First-principles data

Task: estimate the RPBE//r²SCAN+rVV10 result for the reaction Co(C5H5)(CO)* → Co(C5H5)* + CO* (further dissociation; following CoCp(CO)2 → Co(C5H5)(CO)* + CO*; the grafted Co is bonded to three Ru of the surface) on Ru(0001) surface, no adsorbates or surface termination groups (surface supercell of 1.01 nm²) (remark: not checked against measurements).
Answer: reaction energy 0.21 eV

Q: What does RPBE//r²SCAN+rVV10 give for the reaction Et2S → C4H9S* + H* (by C-H scission; Et2S = diethyl sulfide) on bare (110) face of tungsten (supercell area of 1.13 nm²) (remark: r2SCAN+rVV10 missed its lab check on barriers)?
A: The activation barrier (from the adsorbed state) is 0.85 eV and the transition-state energy (relative to the separated reactants) is -0.16 eV.